DFT results

compound  space group  method  result
rock-salt LuS  Fm-3m  PBEsol  density of states within about 0.4 eV of the Fermi level 0.388 states/eV per atom
Ge3C  P-4m2  GFN1-xTB (tight binding)  bulk modulus 96 GPa